First-principles data

VIrBe4 (F-43m); r2SCAN; total magnetic moment per atom 0.3 μB/atom
trigonal V$_{4}$CrOs (#156); r2SCAN (remark: the magnetic order is undecided); total magnetic moment per atom 0.0 μB/atom
triclinic Li$_{5}$Cr$_{2}$V$_{3}$O$_{10}$ (#2); r2SCAN+U; total magnetic moment per atom 0.0 μB/atom
orthorhombic ZrNi$_{5}$B$_{2}$ (#71); r2SCAN; total magnetic moment per atom 0.0 μB/atom